Compound; Case; Theory; Remark; Segregation energy from its most stable site in bulk Cu (negative if bound) (most stable site) [eV]
S at the Σ5(001) twist GB in fcc Cu; areal solute density 1.56 atoms/nm²; DFT-PBEsol; the same calculation in r2SCAN missed its lab check; -0.64